TaSe$_2$ (tantalum selenide) [R$\bar{3}$m], shear strain of +2.25% between the [1$\bar{1}$00] and [11$\bar{2}$0] directions
functional: rev-vdW-DF2
density of states within about 0.2 eV of the Fermi energy: 0.559 states/eV per atom
average Fermi velocity: 4.839 10⁵ m/s
energy difference ΔE with respect to the unstrained lattice: 1.939 meV atom⁻¹
shearing stress (τ): 1.192 GPa

HfPt2Ni [P4/mmm]
functional: DFT-PBEsol
density of states within about 0.2 eV of the Fermi energy: 0.211 states/eV per atom
average Fermi velocity: 3.026 10⁵ m/s
Drude plasma energy ħω_p averaged over directions: 2.386 eV
Drude plasma frequency for light polarized in the basal plane: 2.343 eV
ω$_p$ ∥ c: 2.470 eV
bulk resistivity × MFP, directional mean: 62.31 10⁻¹⁶ Ω m²

L12 Pt$_3$Hf [Pm$\bar{3}$m], (001) plane strained biaxially by -2.25%, remaining dimensions unchanged
functional: SG4
density of states within about 0.2 eV of the Fermi energy: 0.060 states/eV per atom
energy difference ΔE with respect to the unstrained lattice: 32.11 meV atom⁻¹
mean in-plane normal stress in the tension-positive convention: -15.32 GPa

La-Ti-Pt-Zn compound LaTiPt$_2$Zn [I$\bar{4}$m2], (100) plane strained biaxially by +2.25%, remaining dimensions unchanged
functional: DFT (LDA)
density of states within about 0.2 eV of the Fermi energy: 1.149 states/eV per atom

Ag-Al compound AgAl$_3$ [P2/c]
functional: HISS
remark: doubtful: the k-mesh, or the interpolation on it, may be too coarse
density of states within about 0.2 eV of the Fermi energy: 0.331 states/eV per atom

Mg2Zn3Se5 [I4/mmm]
functional: r2SCAN+D3(BJ)-ATM
density of states within about 0.2 eV of the Fermi energy: 0.133 states/eV per atom

Pt2Mo-type Ni$_2$V [Immm], (001) in-plane biaxial strain of -2.4%
functional: DFT-PBEsol
density of states within about 0.2 eV of the Fermi energy: 0.781 states/eV per atom
average Fermi velocity: 3.708 10⁵ m/s
energy difference ΔE with respect to the unstrained lattice: 18.89 meV atom⁻¹
mean in-plane normal stress in the tension-positive convention: -11.93 GPa

wurtzite BiIn
functional: hybrid DFT (HSE06)
density of states within about 0.2 eV of the Fermi energy: 0.027 states/eV per atom

Ta-Au-Cu compound TaAu$_2$Cu [P4mm]
functional: MS-PBEl
density of states within about 0.2 eV of the Fermi energy: 0.614 states/eV per atom

corundum-type V2O3 [R-3c], +1.6% uniaxial strain along [0001]
functional: DFT (r2SCAN)
density of states within about 0.2 eV of the Fermi energy: 0.489 states/eV per atom
maximum site-projected spin moment: 1.660 Bohr magnetons
energy difference ΔE with respect to the unstrained lattice: 1.732 meV atom⁻¹
uniaxial normal stress (compression negative): 3.746 GPa
measured: unstrained V2O3 (R-3c): ordered moment = 1.2 μB (for V)

LaAl$_2$Sb (lanthanum aluminum antimonide) [P4/mmm]
functional: MS-B86bl
density of states within about 0.2 eV of the Fermi energy: 0.482 states/eV per atom

Ti-Pt-Ni compound TiPt$_2$Ni [P4/mmm]
functional: WC
density of states within about 0.2 eV of the Fermi energy: 0.317 states/eV per atom
average Fermi velocity: 2.701 10⁵ m/s

Ti$_3$GaC (titanium gallium carbide) [Pm$\bar{3}$m]
functional: SG4
density of states within about 0.2 eV of the Fermi energy: 0.596 states/eV per atom
polycrystalline shear modulus in the Voigt-Reuss-Hill approximation: 107.4 GPa
modulus of elasticity (Hill average): 264.8 GPa
C11: 357.4 GPa
C12: 69.30 GPa
C44: 88.06 GPa

Zr-Ni-Cu compound ZrNiCu$_4$ [F$\bar{4}$3m], with the lattice vectors of ZrAuCu$_4$
functional: HISS
density of states within about 0.2 eV of the Fermi energy: 0.339 states/eV per atom

Cu3Au2Sn [C2/m], -3% biaxial strain in the (010) plane
functional: DFT-PBEsol
density of states within about 0.2 eV of the Fermi energy: 0.313 states/eV per atom
energy difference ΔE with respect to the unstrained lattice: 3.993 meV atom⁻¹
mean in-plane normal stress in the tension-positive convention: -1.317 GPa

MoWGe$_4$ (molybdenum tungsten germanide) [Cmmm], at 3 GPa
functional: SCAN+rVV10
density of states within about 0.2 eV of the Fermi energy: 0.153 states/eV per atom

AgTeF$_6$ [Fm$\bar{3}$m], (111) in-plane biaxial strain of +0.8%
functional: vdW-DF-cx
density of states within about 0.2 eV of the Fermi energy: 0.165 states/eV per atom
energy difference ΔE with respect to the unstrained lattice: 0.134 meV atom⁻¹
mean in-plane normal stress in the tension-positive convention: 0.147 GPa

Ru-Li-Zn compound RuLiZn$_2$ [P4/mmm]
functional: DFT (r2SCAN)
density of states within about 0.2 eV of the Fermi energy: 0.381 states/eV per atom
Drude plasma energy ħω_p averaged over directions: 5.517 eV
Drude plasma frequency for light polarized in the basal plane: 5.945 eV
ω$_p$ ∥ c: 4.543 eV
bulk resistivity × MFP, directional mean: 11.07 10⁻¹⁶ Ω m²
resistivity–mean free path product in the basal plane: 9.656 10⁻¹⁶ Ω m²

Ta$_4$CP$_2$N [P$\bar{3}$m1], with the lattice vectors of V$_4$CP$_2$N
functional: DFT (r2SCAN)
density of states within about 0.2 eV of the Fermi energy: 0.365 states/eV per atom

Ta-Mo compound TaMo$_8$ [I4/mmm], at 4.5 GPa
functional: DFT (r2SCAN)
density of states within about 0.2 eV of the Fermi energy: 0.481 states/eV per atom

MnTe [F-43m]
functional: WC
remark: not the ground state
density of states within about 0.2 eV of the Fermi energy: 0.480 states/eV per atom
average Fermi velocity: 1.255 10⁵ m/s
spin polarization near E$_F$: -78.53 %
maximum site-projected spin moment: 4.394 Bohr magnetons
measured: MnTe (NiAs type, P63/mmc): ordered moment = 5 μB (for Mn)

Hf4IrAu [P4/mmm], +2% uniaxial strain along [001]
functional: DFT (r2SCAN)
density of states within about 0.2 eV of the Fermi energy: 0.472 states/eV per atom
energy difference ΔE with respect to the unstrained lattice: 2.693 meV atom⁻¹
uniaxial normal stress (compression negative): 2.026 GPa

Zn$_4$OTe$_3$ [P$\bar{4}$3m], (001) in-plane biaxial strain of +3%
functional: optB88-vdW
remark: doubtful
density of states within about 0.2 eV of the Fermi energy: 0.245 states/eV per atom

LiMoCl$_6$ (lithium molybdenum chloride) [R$\bar{3}$]
functional: DFT (r2SCAN)
density of states within about 0.2 eV of the Fermi energy: 0.553 states/eV per atom
spin polarization near E$_F$: 100 %
maximum site-projected spin moment: 0.859 Bohr magnetons